First-principles data

r²SCAN+rVV10 run on β-Si3N4 (10-10) surface without adsorbates, Cl atom (bonded to Si, and to Si of the surface) of intact adsorbed SiH2Cl2, coverage = 0.76/nm2 (remark: at best metastable, as a reacted form is lower) finished: d_Cl-Si = 2.27 Å, Cl(adsorbate)-Si(surface) bond distance = 2.26 Å, vertical position with respect to the top non-H surface atom prior to adsorption = 2.5 Å